Computed values

Calculations on a substitutional silver impurity at the titanium site (Ag_Ti) in rutile O2Ti in P4_2/mnm with DD-RSH-CAM yield a distance from the Ag atom to its nearest neighbour, O (charge +1) of 1.97 Å, a displacement of the Ag atom from the lattice site (charge +1) of 0.00 Å, a distance from the Ag atom to its nearest neighbour, O (charge 0) of 2.00 Å, a displacement of the Ag atom from the lattice site (charge 0) of 0.00 Å, a distance from the Ag atom to its nearest neighbour, O (charge -1) of 2.10 Å and a displacement of the Ag atom from the lattice site (charge -1) of 0.00 Å.
Calculations on F4OW in I4 with RPBE//rev-vdW-DF2 (remark: not checked against measurements; has imaginary modes) yield a harmonic enthalpy of formation at 298 K (from solid W and O2 gas at 1 bar and F2 gas at 1 bar) of -2.507 eV/atom.